Simulation summary

formula & system & method & remark & ΔE$_B$(As 3d) relative to the perfect crystal [eV] & initial-state As 3d binding-energy shift with respect to the pristine crystal [eV] & final-state relaxation contribution to the As 3d BE shift from the perfect-lattice value [eV] \\
\hline
CuAu-type As$_2$GaIn & Ta incorporated on the Ga sublattice, In and Ga in alternate (001) planes (the real alloy is mostly random), charge +2, atom: As with 1 Ta at 2.47 Å, 1 Ga at 2.56 Å and 2 In at 2.70 Å, 2.5 Å from the defect & r²SCAN ΔSCF & such values missed their lab check; one k-point can split like atoms by about 0.3 eV & 0.49 & 0.49 & 0.00 \\